Calculations on the (10-10) CHf₄N₃ surface in P-3m1 (13.6 Å film) with PBEsol yield a surface energy of 2.60 J/m².
Calculations on LiNa₅O₆ in R32 with r2SCAN yield a volume of 11.9 Å³ per atom.